Calculated properties

Ti-W-Cu compound Ti2W2Cu (space group Cm), +1% uniaxial strain along [010] by MACE-MPA-0 (machine-learned potential) → energy relative to the unstrained cell 0.587 meV/atom, uniaxial stress, positive in tension 1.227 GPa